Calculated properties

Q: What does HISS give for •Si(Si)_3 with added OH near the interface between HfSiO₄ and Si(001) (0.6 Å into the Si from interface 2, the lower (001) face of Si against HfSiO4) (remark: one site in one model; shallow levels aren't counted; a lower structure may be missing; its depth differs with its charge)?
A: The charge state of lowest formation energy over the whole Si band gap is 0.00 e.

Task: estimate the TASK result for B on Si's site near the interface of SiO2 on Si(001) (model 3) (3.5 Å into the Si from interface 1) (remark: one site in one model; shallow levels aren't counted).
Answer: charge state of lowest formation energy over the whole Si band gap -1 e